{"formula": "ordered Sn0.5Ge0.5S0.25Se0.75", "sg": "Pm, #6", "case": "2/2 SL", "xc": "rev-vdW-DF2", "formation energy per atom [eV per atom]": -0.37}